formula; system; theory; remark; log₁₀ of the uptake-rate ratio of oxidized W to SiOCH at 350 °C
amorphous WO3 with 4.1 OH per nm² (a model of tungsten's native oxide) versus methylated amorphous SiO2 (a model of SiOCH), with 2.8 Si-CH3 and 1.4 OH per nm²; "initial uptake of bis(ethylcyclopentadienyl)ruthenium after the inhibitor butylphosphonic acid (100 Pa; a layer with a one-molecule gap in each cell wherever it stays, which leaves SiOCH with none), precursor partial pressure 10 Pa"; transition-state theory on optB88-vdW//r2SCAN+rVV10 (no better than guessing on published processes); "r2SCAN+rVV10 missed its lab check on sticking probabilities; first steps on ideal surfaces, not a film's selectivity; one patch of a glass that a learned potential made; the slab may have a lower form; this approach missed its lab check on selectivity; uptake on SiOCH may be too high; uptake on oxidised W is rough"; 10.6